Crystal & Symmetry & System & Theory & Remark & Result \\
\hline
trigonal ordered NbS$_{0.75}$Se$_{1.25}$ & P3m1 & -1.2% uniaxial deformation along [1$\bar{1}$00] & r2SCAN+D3(BJ) & doubtful: two programs disagree under rVV10 & unit-cell parameter c 25.34 Å \\
BaHfIrAl & F-43m & - & SCAN & - & V/N 19.9 Å3/atom \\
cubic Zr$_{3}$Zn & Pm$\bar{3}$n & - & r2SCAN meta-GGA & - & electrical resistivity at 300 K 44.9 uOhm cm \\
TiVGe & I4/mmm & +1% uniaxial strain along [100] & HSEsol & - & density of states within about 0.2 eV of the Fermi energy 0.391 states/eV per atom; energy relative to the unstrained structure -0.057 meV per atom; uniaxial stress (tension positive) -0.120 GPa \\
monoclinic Na$_{4}$H$_{2}$O$_{2}$BrCl & Pm & - & r2SCAN+D3(BJ)-ATM & doubtful: it includes the strain energy of another functional's geometry & heat of formation -1.70 eV per atom \\
I & P2/c & -1% biaxial strain in the (001) plane & DFT-LDA & - & lowest optical-branch frequency at the BZ center (negative for an imaginary mode) 35.51 cm^-1 \\
rhombohedral Sc$_{3}$N$_{2}$ & R$\bar{3}$m & - & HISS & - & calculated band gap 0.00 eV \\
wolframite-type scandium orthoniobate & - & - & r2SCAN meta-GGA & - & G$_{H}$ 69.16 GPa; Hill-averaged Young's modulus 183.9 GPa; ω$_{max}$(Γ) of the simulation cell 820.6 cm^-1; ν$_{H}$ 0.329; longitudinal sound velocity v$_{l}$ (polycrystalline) 7.537 km/s; transverse wave speed c$_{T}$ in a polycrystalline solid 3.804 km/s \\